Calculated properties

R-niobium pentoxide (C2/m), biaxially strained by -2% in the (010) plane
functional: r²SCAN
CBM effective mass: 0.59 m₀
experimental value: Nb2O5 (α): electron mass = 4 m_e (oxygen-deficient, n-type, Seebeck effect)

C5FeO5 (C2/c), pressurized to 1.5 GPa
functional: LAK
CBM effective mass: 3.24 m₀